ordered Sn0.5Si0.5O2 (space group P63) was studied in HSE06+BSE, where its binding energy Eb of the lowest-energy direct exciton equals 1.662 eV and its refractive index at 589 nm including excitonic effects equals 1.600.